Simulation summary

- hydroxylated HfO2 (monoclinic) (-111), 2.3 terminal + 2.3 bridging OH/nm^2, reaction O-AlMe(OiPr)* + H2O → O-Al(OH)(OiPr)* + CH4 (co-reactant's ligand exchange; following O-H* + AlMe2(OiPr) → O-AlMe(OiPr)* + CH4; the grafted Al is bonded to one O and one OH of the surface), lateral cell area of 1.31 nm²: r2SCAN+rVV10 length of the new Al-O bond in the product 1.70 Å
- hydroxylated anatase TiO2(001), with 4.7 terminal OH per nm², reaction O-H* + AlCl3 → O-AlCl2* + HCl (first ligand exchange), 1.28 nm² cell: r2SCAN+rVV10 length of the new Al-O bond in the product 1.73 Å